{"formula": "DyAuPd4 intermetallic", "sg": "F-43m, no. 216", "xc": "PBEsol", "cell volume per atom [Å³ per atom]": 16.9}
{"formula": "ScBaGeF", "sg": "P4/nmm, no. 129", "xc": "r2SCAN0", "calculated band gap [eV]": 2.23}
{"formula": "Ca2Ga2O5", "sg": "Ima2", "case": "-1% biaxial strain in the (001) plane", "xc": "GW (G₀W₀@HSE06)", "calculated band gap [eV]": 5.02}
{"formula": "Rb2PdH6", "sg": "Fm-3m", "case": "-1% biaxial strain in the (001) plane", "xc": "G0W0+BSE", "Eb (lowest direct exciton) [eV]": 1.336, "index of refraction n at a wavelength of 589 nm accounting for electron-hole attraction": 1.771}
{"formula": "Nb2MoWPt2Al10", "sg": "Fmm2", "case": "at 5 GPa", "xc": "PBEsol", "cell volume per atom [Å³ per atom]": 14.7}
{"formula": "Mo5W4 intermetallic", "sg": "P-3m1, no. 164", "xc": "PET-OMat-S (machine-learned potential)", "Hill shear modulus [GPa]": 130.4, "E_VRH [GPa]": 336.9, "single-crystal elastic constant C11 [GPa]": 438.1, "single-crystal elastic constant C12 [GPa]": 179.6, "single-crystal elastic constant C13 [GPa]": 190.2, "single-crystal elastic constant C33 [GPa]": 429.6}
{"formula": "PtSnS2Te2", "sg": "Imm2, no. 44", "case": "uniaxial strain ∥ [010]: -2%", "xc": "r2SCAN", "cell volume per atom [Å³ per atom]": 26.4}
{"formula": "Zn5MgSe2Te4", "sg": "P3m1, no. 156", "case": "uniaxial [1-100] strain of +2.25%, laterally clamped", "xc": "HSE06", "mean NN distance [Å]": 2.597, "shortest Te nearest-neighbour distance [Å]": 2.651, "distance from tellurium to the furthest atom in its first coordination sphere [Å]": 2.809}
{"formula": "Lu4PAsSb2", "sg": "P2/m, no. 10", "xc": "vdW-DF-C09", "DOS within ~0.2 eV of EF [states/eV per atom]": 0.157}
{"formula": "FeBaS2O8", "sg": "P-3m1, no. 164", "case": "uniaxial strain ∥ [0001]: +0.75%", "xc": "HSE06", "cell volume per atom [Å³ per atom]": 14.7}
{"formula": "Zr5Se8 (zirconium selenide)", "sg": "R-3m, no. 166", "xc": "r2SCAN", "cell volume per atom [Å³ per atom]": 24.0}
{"formula": "Li2TeCl6", "sg": "P-31m, no. 162", "case": "ordered P-31m structure with 33% unlike-atom pairs", "xc": "HSE06+D3(BJ)", "remark": "doubtful: it includes the strain energy of another functional's geometry", "E_rel (reference: P-31m ordering, 67% unlike pairs) [meV atom⁻¹]": 433.6}
{"formula": "Cs4CuAuAs2", "sg": "C2/m", "xc": "PET-OMAD-S (machine-learned potential)", "remark": "without LO-TO splitting", "highest phonon wavenumber at q = 0 (without LO–TO splitting) [1/cm]": 264}
{"formula": "RuCl2F6", "sg": "R-3", "xc": "r2SCAN+D3(BJ)", "remark": "doubtful", "lattice parameter a [Å]": 7.393, "c-axis lattice parameter [Å]": 9.124, "average Ru-site bond length (6 nearest neighbors) [Å]": 1.859}
{"formula": "LaAlTiO5 (lanthanum aluminum titanium oxide)", "sg": "C2/c, no. 15", "xc": "r2SCAN", "cell volume per atom [Å³ per atom]": 12.5}
{"formula": "CdHg3Zn4Te8 (cadmium mercury zinc telluride)", "sg": "P3m1, no. 156", "xc": "HSE06", "calculated band gap [eV]": 0.80}
{"formula": "SiTe2", "sg": "Pa-3", "case": "+1.6% uniaxial strain along [111], other dimensions held", "xc": "OFR2", "DOS within ~0.4 eV of EF [states/eV per atom]": 0.596}
{"formula": "La2NiFeSi4", "sg": "Amm2", "xc": "PET-OMat-S (machine-learned potential)", "E_form [eV atom⁻¹]": -0.69}
{"formula": "HfCr2In intermetallic", "sg": "P4/mmm, no. 123", "xc": "AM05", "remark": "not the ground state", "highest spin moment of any atom [μ_B]": 2.346}
{"formula": "AgCNSe", "sg": "Pnnm, no. 58", "xc": "HSE12", "calculated band gap [eV]": 3.47}
{"formula": "Cu3MgS3Te", "sg": "P3m1, no. 156", "xc": "PET-OMat-S (machine-learned potential)", "single-crystal elastic constant C44 [GPa]": 8.64, "Poisson's ratio (Voigt–Reuss–Hill average)": 0.410, "longitudinal wave speed cL in a polycrystal [km s⁻¹]": 4.281, "shear sound speed (polycrystalline) [km s⁻¹]": 1.674, "Debye temperature derived from elastic moduli [K]": 205.5}
{"formula": "SnCrSrBaO6", "sg": "F-43m, no. 216", "xc": "r2SCAN", "lattice parameter a [Å]": 7.983, "calculated density [g/cm³]": 6.419, "mean NN distance [Å]": 2.126}
{"formula": "Eu2SiN2O2", "sg": "P-3m1, no. 164", "xc": "PBEsol", "cell volume per atom [Å³ per atom]": 15.6}
{"formula": "CoPd5 intermetallic", "sg": "R32, no. 155", "case": "biaxially strained by -3% in the (0001) plane", "xc": "r2SCAN", "mean in-plane normal stress in the tension-positive convention [GPa]": -10.93}